First-principles data

[r²SCAN] La2RuAlO6 (space group R-3), (11-20) surface, 5.5 Å film: maximum atom-resolved spin moment = 1.807 μ_B